Calculated properties

| crystal | space group | system | theory | remark | result |
|---|---|---|---|---|---|
| ZrIrSi$_{3}$ | I4mm | - | r2SCAN+rVV10 | doubtful: it includes the strain energy of another functional's geometry | formation energy from the elements -0.57 eV atom⁻¹ |
| ScAlN2 | P3m1 | - | PET-OMAD-S (machine-learned potential) | without LO-TO splitting | ω$_{max}$(Γ) 665 cm⁻¹ |
| ZnInAlO$_{4}$ | R3m | - | PBEsol | - | cell volume per atom 11.2 Å³ per atom |
| B$_{2}$NP | P3m1 | +2.4% uniaxial deformation along [1$\bar{1}$00], cell otherwise fixed | HSE06@PBE | - | calculated lowest direct band-gap energy E$_{dir}$ 1.577 eV |